Calculations on Al₄RhPt₃ (space group R3) with PET-OMat-S (machine-learned potential) yield a formation energy of -1.03 eV per atom.
With PBEsol, we obtain for Sr₃PCl₃ (space group Pm3̄m) a bulk modulus of 37 GPa.
With rev-vdW-DF2, we obtain for MoTi₄C₅ (space group R3̄m) (uniaxially strained by +1% along [0001]) a calculated band gap of 0.00 eV.
Calculations on Al₆PAs₅ (space group P3m1) with revPBE+D3 (remark: doubtful: it includes the strain energy of another functional's geometry) yield a formation energy of -0.51 eV per atom.